DFT results

formula	system	functional	remark	result
aqueous cleavage of the Si-O bond of Si(OH)-O at a bridgehead of the cage Si(OSiH2O)3SiH (a cluster model of SiO2) by water	+3 explicit H2O, pure H2O, associative	ωB97M-V/C-PCM//B3LYP-D4	this method missed its lab check	maximum Gibbs energy rise from the reactants or any minimum to a later transition state at 25 °C 104.6 kJ/mol; log10 k (Eyring, per bond, k in s⁻¹, 25 °C, pure water) -5.5
niobium-doped 2H-MoTe₂ (P63/mmc) at a doping concentration of 1.6×10²¹ cm⁻³ (12.5% of Mo sites)	neutral dopants periodically arranged in the layered bulk, cell fixed to the undoped r2SCAN+rVV10 one, spin-orbit interaction omitted	r²SCAN on r²SCAN+rVV10 geometries	the same calculation in HSE06 missed its lab check	computed energy gap change due to doping, between the band edges of host character -0.058 eV
amorphous SiO₂ with 4.1 OH per 100 Å² of surface	triethylaluminium adsorbed, 1.45 nm² of surface per supercell	HSE06-D3(BJ)//r²SCAN+rVV10	not checked against measurements; one patch of a glass that a learned potential made; the slab has a lower form	adsorption energy of the intact molecule, negative when bound -1.24 eV
the reaction Ru(CH3C(O)CC(CH3)O)* → Ru* + CH3C(O)CC(CH3)O* on Ru/Si-terminated CsCl-type RuSi(110)	-	harmonic transition-state theory on r²SCAN+rVV10//rev-vdW-DF2	the same calculation in rev-vdW-DF2 missed its lab check on barriers; the saddle has no imaginary mode on a rigid slab	log10 kf(200 °C) in s⁻¹ 4.9; log10 kf(300 °C) in s⁻¹ 6.2; log10 kf(400 °C) in s⁻¹ 7.1; log10 of the site-normalized backward rate constant in s⁻¹ at unit coverages, 300 °C 10.7
(0001) surface of ruthenium carrying 4.0 F per nm² on the terrace	etch step *RuF3 + *F → RuF4(g) (the Ru is an adatom, and takes F from the terrace), periodic surface cell, 1.01 nm² in area	rev-vdW-DF2//r²SCAN+rVV10	not checked against measurements; a higher saddle may lie on the way; the open-shell product is less sure	overall activation barrier including product desorption (maximum energy increase from any state to a subsequent one) 4.40 eV
clean Si(100)-p(2×2) with buckled dimers	O atom (bonded to C and Ti, and to Si of the surface; one of 2 alike) of intact adsorbed Ti(OMe)4, adsorbed at an areal density of 0.85/nm²	r²SCAN on r²SCAN+rVV10 geometries	-	initial-state Bader charge of O (no core hole) -1.37 e; QTAIM charge of O in the presence of the core hole, including the hole's charge -0.83 e; adsorbate Bader electron gain in the core-hole state (overstates charge transfer) 0.23
one Co atom on free-standing monolayer 1T-PtS2 with two S vacancies, one in each face and as close as they can be	where it lands	r²SCAN+rVV10	this method missed its lab check	distance from the sheet's mid-plane 1.33 Å
free-standing defect-free graphene with one Co adatom, at 2% biaxial tensile strain	-	rev-vdW-DF2 on r²SCAN+rVV10 geometries	not checked against measurements; assumes that the spin changes freely	barrier to cross the sheet from its landing position 6.38 eV
dipolar dissociation (DD) channel e⁻ + MgI(NH₂) → [NH₂]⁻ + [MgI]⁺ + e⁻ (gas phase)	-	PBE0-D3(BJ)//ωB97X-D3(BJ)	not checked against measurements	thermochemical threshold Eth(0 K) 10.29 eV
low-density a-InGaZnO₄ (ρ = 5.53 g/cm³)	O atom (neighbours In at 2.07 Å (which has 4 O), In at 2.13 Å (5 O), In at 2.13 Å (5 O); 2.58 Å from the defect) at an O vacancy holding one H (charge 0; as H on metal; the missing O was bonded to 3 In and 1 Ga; nearest metals In at 1.9 Å, Zn at 2.1 Å, In at 2.3 Å, Ga at 3.0 Å and Ga at 3.5 Å)	LAK on r²SCAN geometries	a learned potential made the glass; this form is never the stable one in HSE06	spin-up minus spin-down s-electron count in the atomic PAW sphere 0.010 electrons; spin-up minus spin-down p occupancy of the atom's PAW sphere 0.056 electrons
gaseous MoEt	name: ethylmolybdenum	B2GP-PLYP-D3(BJ)//ωB97X-D3(BJ)	not checked against measurements	vertical ionisation energy (VIE) 7.08 eV; adiabatic ionization energy (rearranged cation) 6.59 eV
pristine RuAl(110)	O atom (bonded to C, and to Al and Ru of the surface) of intact adsorbed acetic acid, adsorbed at an areal density of 1.00/nm²	r²SCAN+rVV10	-	r(O-C) 1.35 Å; r(O_ads–Al_surf) 1.93 Å; r(O_ads–Ru_surf) 2.21 Å; height relative to the topmost heavy atom of the surface before adsorption 1.6 Å
outdiffusion of atomic hydrogen at the nickel/silicon-terminated NiSi(010) surface	axes b < a < c, 1.7 H atoms/nm², from its most stable site 2.15 to 4.3 Å deep to that up to 2.15 Å deep	RPBE on rescaled rev-vdW-DF2 geometries	not checked against measurements	zero-point-exclusive overall barrier height 0.19 eV
amorphous TiO₂ with 4.1 OH per 100 Å² of surface	tetrakis(dimethylamido)titanium adsorbed on a full inhibitor layer of bis(dimethylamino)dimethylsilane (bound by SiMe2(NMe2)2 + H* → SiC4H12N* + C2H7N; 2.0 per nm²), 1.46 nm² of surface per supercell	r²SCAN+rVV10	not checked against measurements; one patch of a glass that a learned potential made	adsorption energy of the intact molecule, negative when bound -0.87 eV
Al(C₂H₅)₃I* → Al(C₂H₅)₂I* + C₂H₅* on Al-terminated Al₃Ta(110)	-	harmonic transition-state theory on RPBE//rev-vdW-DF2	the saddle is mainly another motion than the bond's breaking	log10 kf(200 °C) in s⁻¹ 7.5; log10 kf(300 °C) in s⁻¹ 8.4; log10 kf(400 °C) in s⁻¹ 9.1; log10 of the site-normalized backward rate constant in s⁻¹ at unit coverages, 300 °C 5.3
reaction Co(cyclo[CCHCHCHCH])* → Co* + cyclo[CCHCHCHCH]* on Co/Si-terminated CoSi(100) precovered with 15.4 Si per nm²	slab area 1.17 × 10⁻¹⁴ cm² per cell	harmonic transition-state theory on optB88-vdW//rev-vdW-DF2	the same calculation in rev-vdW-DF2 missed its lab check on clean surfaces' barriers; the surface itself rearranges; the barrier may be too high, as the path starts above the reactants' lowest state; the saddle has no imaginary mode on a rigid slab	log10 kf(200 °C) in s⁻¹ -6.7; log10 kf(300 °C) in s⁻¹ -3.3; log10 kf(400 °C) in s⁻¹ -0.9